Calculated properties

1. (100) Pb5Se3Te2 surface (C2/m), t_film = 12.9 Å: MACE-MPA-0 (machine-learned potential) E_surf 0.26 J/m^2
2. PtCu3 (Pm-3m), (111) surface, 8.6 Å film: WC (remark: doubtful: it includes the strain energy of another functional's geometry) E_surf 1.78 J/m^2
3. (110) half-Heusler NiZnSb surface, t_film = 4.1 Å: MACE-MPA-0 (machine-learned potential) E_surf 0.79 J/m^2
4. (100) Cu3Al surface (Pmmn), t_film = 4.2 Å: PET-OMat-S (machine-learned potential) E_surf 1.34 J/m^2
5. (11-20) InBP2 surface (R3m), t_film = 5.5 Å: PW91 (remark: doubtful: it includes the strain energy of another functional's geometry) E_surf 0.09 J/m^2
6. L12 Cu3Au (Pm-3m), (111) surface, 4.4 Å film: DFT (PBE) E_surf 1.06 J/m^2
7. (010) Zr3TiN2 surface (Amm2), t_film = 11.5 Å: DFT (PBE) E_surf 2.14 J/m^2
8. (110) chalcopyrite MgSnAs2 surface, t_film = 6.5 Å: PBEsol+D3(BJ) (remark: doubtful: it includes the strain energy of another functional's geometry) E_surf 0.87 J/m^2
9. (11-20) ScGaN2 surface (P3m1), t_film = 5.1 Å: DFT (PBE) E_surf 1.40 J/m^2
10. sinoite (disilicon dinitride oxide), (110) facet, t_film = 18.8 Å: MACE-MPA-0 (machine-learned potential) E_surf 1.80 J/m^2
11. (010) TaNb surface (Cmme), t_film = 7.0 Å: DFT (PBE) E_surf 2.25 J/m^2
12. TiW (Cmmm), (100) surface, 11.0 Å film: rev-vdW-DF2 (remark: doubtful: it includes the strain energy of another functional's geometry) E_surf 2.92 J/m^2
13. (10-10) MoRuP surface (P-62m), t_film = 10.5 Å: r2SCAN+rVV10 (remark: doubtful: it includes the strain energy of another functional's geometry) E_surf 2.98 J/m^2
14. HfZrCN (P4/mmm), (110) surface, 4.6 Å film: PET-MAD-S 1.6 (machine-learned potential) E_surf 1.80 J/m^2
15. (010) Ni2GeSi surface (Pmc2_1), t_film = 5.6 Å: DFT (PBE) (remark: doubtful: it includes the strain energy of another functional's geometry) E_surf 2.02 J/m^2
16. (001) HfTa2C3 surface (I4/mmm), t_film = 20.2 Å: DFT (PBE) (remark: doubtful: it includes the strain energy of another functional's geometry) E_surf 1.69 J/m^2